DFT results

We ran r²SCAN on the Ti3Ir3Al2 (11-20) surface (space group #160) and found that its work function is 4.47 eV.
We ran r²SCAN on the CrNi6Cu (112) surface (space group #123) and found that its work function is 4.87 eV.
We ran r²SCAN on the Mg3Zn3Ga8 (100) surface (space group #71) and found that its work function is 4.25 eV.
We ran LDA on the (11-20) surface of Ca2Al7 (space group R-3m) and found that its work function is 4.12 eV.
We ran r²SCAN on the Mn2Al2Ge (101) surface (space group #12) and found that its work function is 4.36 eV.
When the Sc2Co2Al (011) surface (space group #71) is calculated with r²SCAN, the work function is 3.38 eV.
We ran r²SCAN on the HoPdSn (10-10) surface (space group #189) and found that its work function is 4.04 eV.
When the (015) surface of WIr2 (space group Immm) is calculated with r²SCAN, the work function is 4.90 eV.